DFT results

Within ωB97M-V//PBE0-D3(BJ), the gas-phase reaction Li(OMe) → LiH + HCHO (remark: not checked against measurements; the saddle lies below the separated products) is found to have a one-step activation enthalpy at 298 K of 162.2 kJ mol⁻¹, a single-step Gibbs free energy barrier at 298 K and 1 bar of 157 kJ mol⁻¹, a single-step Gibbs free energy barrier at 500 K and 1 bar of 153 kJ mol⁻¹ and a single-step Gibbs free energy barrier at 700 K and 1 bar of 148 kJ mol⁻¹.

Within ωB97M-V//ωB97X-D3(BJ), the gas-phase reaction Hf(CH3)2Cp2 + SiH(OSiH3)3 → HfH(CH3)2Cp + Si(OSiH3)3(cyclo[CHCHCHCHCH]) (second reactant: a molecular model of a hydride; surface modeled: silica) (remark: not checked against measurements; the saddle lies below the separated products; another of the model's groups binds in the highest saddle, which may lie too low) is found to have a singlet TS enthalpy relative to isolated reactants (T = 298 K) of 157.6 kJ mol⁻¹.

Within PW6B95-D3(BJ)//ωB97X-D3(BJ), the gas-phase reaction Al(CH3)3 + SiCl(OSiH3)3 → Al(CH3)2Cl + Si(CH3)(OSiH3)3 (second reactant: a molecular model of a chloride; surface modeled: silica) (remark: not checked against measurements) is found to have a singlet TS enthalpy relative to isolated reactants (T = 298 K) of 55.8 kJ mol⁻¹.

the gas-phase reaction SiH2(NEt2)2 → Si(NEt2)2 + H2 was studied in ωB97M(2)//PBE0-D3(BJ) (remark: the same calculation in ωB97M-V missed its lab check), where its one-step activation enthalpy at 298 K equals 304.1 kJ mol⁻¹.

Within r2SCAN-D4//PBE0-D3(BJ), the gas-phase reaction Al(N(CH3)2)3 → AlH(N(CH3)2)2 + CH3NCH2 (remark: the same calculation in ωB97M-V missed its lab check on main-group barriers; the saddle lies below the separated products) is found to have a ΔH‡(298 K), single step of 165.6 kJ mol⁻¹.

the gas-phase reaction SiH3OCH(CH2N(CH3)2)(CH3) → SiHOCH(CH2N(CH3)2)(CH3) + H2 was studied in RPBE//PBE0-D3(BJ) (remark: the same calculation in ωB97M-V missed its lab check on main-group barriers), where its ΔH‡(298 K), single step equals 223.9 kJ mol⁻¹.

Within ωB97M-V//ωB97X-D3(BJ), the gas-phase abstraction Ru(C2H5)Cp(CO)2 + H → Ru(C2H4)Cp(CO)2 + H2 (remark: this method missed its lab check on activation energies) is found to have an enthalpy of activation at 298 K (doublet pathway, from separated reactants) of 21.3 kJ mol⁻¹.

the gas-phase reaction Mg(OiPr)2 + H2O → Mg(OH)(OiPr) + iPrOH was studied in ωB97M-V//PBE0-D3(BJ) (remark: not checked against measurements; the saddle lies below the separated products; the reactants first form a complex; the barrier from the reactants' complex may be much higher), where its H_TS − ΣH(separated reactants) at 298 K, one step equals -80.6 kJ mol⁻¹, its Gibbs free energy of activation at 298 K and 1 bar (one step, relative to separated reactants) equals -35 kJ mol⁻¹, its Gibbs free energy of activation at 500 K and 1 bar (one step, relative to separated reactants) equals -4 kJ mol⁻¹ and its Gibbs free energy of activation at 700 K and 1 bar (one step, relative to separated reactants) equals 27 kJ mol⁻¹.